* SnPb2Mg2Se2Te3 (Imm2, No. 44): PBEsol (remark: doubtful) hole conductivity effective mass (directional harmonic mean) 0.213 m_e
* Na2TeF6 (P312, No. 149): LDA (remark: doubtful) hole conductivity effective mass (directional harmonic mean) 2.412 m_e